Simulation summary

An H on metal at interstitial H (charge -1) in amorphous In-Zn-O with In:Zn = 1:2 was studied in LAK on r2SCAN geometries (remark: such values missed their lab check, which had only other elements; a learned potential made the glass; some sites may ionize in a larger cell; some sites aren't minima in HSE06; some sites include a lasting rearrangement of the glass; most sites probably have a lower form), where its average absolute quadrupolar coupling constant C_Q of H-2, 6 sites bonded to 1 In and 2 Zn equals 0.053 MHz and its ²H quadrupole coupling constant magnitude C_Q averaged over the 6 sites where the ²H bonds to 2 Zn equals 0.053 MHz.